Te2O5 (P2_1, #4) by r2SCAN → largest shear thickness coupling k2 17.2 %, largest clamped film e31f 1.10 C/m², largest harvesting figure 9.3 GPa
Y3FeO6 (Cmc2_1, #36) by r2SCAN+U and HSE06 → largest shear thickness coupling k2 0.9 %, largest clamped film e31f 0.28 C/m², largest harvesting figure 0.63 GPa
BaCuF4 (Cmc2_1, #36) by r2SCAN and HSE06 → largest shear thickness coupling k2 8.8 %, largest clamped film e31f 0.67 C/m², largest harvesting figure 4.8 GPa
SrHgGeSe4 (Ama2, #40) by r2SCAN+rVV10 and r2SCAN → largest shear thickness coupling k2 0.6 %, largest clamped film e31f 0.16 C/m², largest harvesting figure 0.21 GPa
ZnAl10O16 (R3m, #160) by r2SCAN → largest shear thickness coupling k2 0.3 %, largest clamped film e31f 0.17 C/m², largest harvesting figure 0.4 GPa
Mg4P6N12Se (I-43m, #217) by r2SCAN → largest shear thickness coupling k2 1.5 %, largest clamped film e31f 0.31 C/m², largest harvesting figure 1.5 GPa
Sr3CaNi2W2O12 (P1) by r2SCAN+U and HSE06 → largest shear thickness coupling k2 0.3 %, largest clamped film e31f 0.32 C/m², largest harvesting figure 0.65 GPa
Hf3GeO8 (P-43m, #215) by r2SCAN → largest shear thickness coupling k2 4.3 %, largest clamped film e31f 1.11 C/m², largest harvesting figure 6.9 GPa
Bi3FeO7 (P2_1, #4) by r2SCAN+U and PBEsol+U → largest shear thickness coupling k2 1.3 %, largest clamped film e31f 0.39 C/m², largest harvesting figure 0.55 GPa
Li8TaNb7O24 (R3) by r2SCAN → largest shear thickness coupling k2 48.3 %, largest clamped film e31f 4.31 C/m², largest harvesting figure 44.5 GPa
KAl2(PO4)2F·4H2O (Pba2, #32) by r2SCAN+rVV10 and r2SCAN → largest shear thickness coupling k2 18.7 %, largest clamped film e31f 0.48 C/m², largest harvesting figure 3.8 GPa
MgRh2SnO6 (R3) by r2SCAN → largest shear thickness coupling k2 1.8 %, largest clamped film e31f 0.55 C/m², largest harvesting figure 2.9 GPa
LaYCu2O2S2 (P4mm) by r2SCAN → largest shear thickness coupling k2 18.7 %, largest clamped film e31f 1.34 C/m², largest harvesting figure 8.9 GPa
SrAg2SnS4 (I222, #23) by r2SCAN → largest shear thickness coupling k2 0.4 %, largest clamped film e31f 0.14 C/m², largest harvesting figure 0.16 GPa
sillenite-type Bi12GeO20 by r2SCAN → largest shear thickness coupling k2 12.3 %, largest clamped film e31f 1.48 C/m², largest harvesting figure 6.3 GPa
InAlS3 (Cmc21) by r2SCAN+rVV10 and r2SCAN → largest shear thickness coupling k2 11.6 %, largest clamped film e31f 0.94 C/m², largest harvesting figure 7.4 GPa
InAsO3 (R3m, #160) by r2SCAN → largest shear thickness coupling k2 20.2 %, largest clamped film e31f 0.96 C/m², largest harvesting figure 12.1 GPa
tetragonal Ag2HgI4 by r2SCAN+rVV10 and r2SCAN → largest shear thickness coupling k2 15.6 %, largest clamped film e31f 0.38 C/m², largest harvesting figure 1.7 GPa
AgAsO2 (C2, #5) by r2SCAN → largest shear thickness coupling k2 3.9 %, largest clamped film e31f 0.30 C/m², largest harvesting figure 1.2 GPa
WMoSe4 (P-6m2) by r2SCAN+rVV10 and r2SCAN → largest shear thickness coupling k2 1.8 %, largest clamped film e31f 0.54 C/m², largest harvesting figure 2.1 GPa
SrFeRuO6 (P312, #149) by r2SCAN+U and HSE06 → largest shear thickness coupling k2 0.1 %, largest clamped film e31f 0.23 C/m², largest harvesting figure 0.25 GPa
InAsS4 (I-4, #82) by r2SCAN+rVV10 and r2SCAN → largest shear thickness coupling k2 2.2 %, largest clamped film e31f 0.31 C/m², largest harvesting figure 1.0 GPa
C12H6N2O4Pb (Pmn2_1, #31) by r2SCAN+rVV10 and r2SCAN → largest shear thickness coupling k2 2.2 %, largest clamped film e31f 0.44 C/m², largest harvesting figure 3.4 GPa
zincblende MgSe by r2SCAN+rVV10 and r2SCAN → largest shear thickness coupling k2 3.8 %, largest clamped film e31f 0.25 C/m², largest harvesting figure 1.1 GPa